[r2SCAN meta-GGA] Zr2Pt3CuSi4 in P-4m2: number of 3p electrons per silicon atom in filled states = 3.0, occupied Si 3p band center relative to the Fermi level = -4.61 eV
[r2SCAN meta-GGA] Mo2VSi in P42/mmc: unscreened intraband plasma energy = 4.52 eV, smallest eigenvalue of the unscreened plasma frequency tensor = 4.25 eV, lowest plasmon frequency = 22.02 eV, solar energy absorption of an opaque layer = 38 %, visible light transmittance of a 10 nm film = 12 %, spectral width of the hyperbolic regime = 0.00 eV
[r2SCAN meta-GGA] NbBa2N3 in Cmce: ΔE(VB1–VB2) = 0.00 eV
[r2SCAN+rVV10] C8H14N18 in P21/c: calculated minimum direct band gap = 2.27 eV
[r2SCAN meta-GGA] Au2Pd2Mg in C2/m: ε2 at 0.5 eV excluding the intraband (Drude) term = 83, ε2 at 0.75 eV excluding the intraband (Drude) term = 39, ε2 at 1 eV excluding the intraband (Drude) term = 24, ε2 at 1.25 eV excluding the intraband (Drude) term = 18, ε2 at 1.5 eV excluding the intraband (Drude) term = 16, ε2 at 2 eV excluding the intraband (Drude) term = 15
[r2SCAN meta-GGA] Ag2Pd4Fe in R-3m: ΔHf = -0.1 eV/atom
[r2SCAN meta-GGA] PtNi2Co in I-4m2: mean atoms-in-molecules (AIM) basin volume for Co = 10.1 Å^3, mean atoms-in-molecules (AIM) basin volume for Ni = 10.4 Å^3, mean atoms-in-molecules (AIM) basin volume for Pt = 16.9 Å^3
[r2SCAN meta-GGA] In6Mg6Sr in Immm: unscreened intraband plasma energy = 4.79 eV, smallest eigenvalue of the unscreened plasma frequency tensor = 4.08 eV, lowest plasmon frequency = 11.18 eV, localized surface plasmon resonance quality factor −ε1/ε2 at 633 nm = 0.71, solar energy absorption of an opaque layer = 24 %, visible light transmittance of a 10 nm film = 14 %
[r2SCAN shifted to the HSE06 gap + spin-orbit coupling] RbCsI2 in P4/mmm: refractive index n (λ → ∞) = 1.83, clamped-ion dielectric permittivity ε(∞) = 3.36, 589 nm refractive index = 1.88, Δn (long-wavelength limit) = 0.003, optical birefringence at 589 nm = 0.003, Vd = 25
[r2SCAN meta-GGA] CuRh2Mg6 in P-3m1: rhodium 4d density of states at the Fermi energy per eV per rhodium atom = 0.66, copper 3d density of states at the Fermi energy per eV per copper atom = 0.088
[r2SCAN+rVV10] C24H20O10S2 in P-1: electron band mass = 8.20 m_e
[r2SCAN meta-GGA] CaPdAl3 in Pnma: elastic stiffness C44 = 55.4 GPa, elastic stiffness C55 = 28.4 GPa, elastic stiffness C66 = 53.8 GPa
[r2SCAN+rVV10] La2RbCl6 in C2/c: dNN(La–Cl) = 2.83 Å, dNN(Rb–Cl) = 3.17 Å
[r2SCAN meta-GGA] NaSr3RhO6 in R-3c: magnitude of e²qQ/h at the O site = 5.67 MHz, highest zero-field quadrupole resonance frequency of the O nuclei = 1.66 MHz
[r2SCAN+rVV10 shifted to the HSE06 gap] C9H9ClN4O in P-1: direct absorption onset at α = 1 μm⁻¹ = 4.47 eV, calculated energy difference ΔE (absorption onset minus band gap) = 0.02 eV, direct absorption onset at α = 10 μm⁻¹ = 4.53 eV, direct absorption coefficient at 589 nm = 0.00 per μm, η_max of an ideal 0.5 μm thick solar cell (direct transitions only) = 0.0 %
[r2SCAN+U] Mn2NaCl6 in C2/m: energy above the ground-state hull = 5 meV/atom, volumetric mass density = 2.67 g/cm3